Calculated properties

Within GGA-PBE, a (001) film of Mg<sub>2</sub>Zn (~10 Å thick ({0001} of the parent hexagonal lattice), outermost Mg replaced by Ag) is found to have a ⟨d<sub>NN</sub>⟩ of 2.833 angstrom, a vertical distance between the top and bottom atoms of 7.141 angstrom and a substituent–host NN distance in the slab of 2.806 angstrom.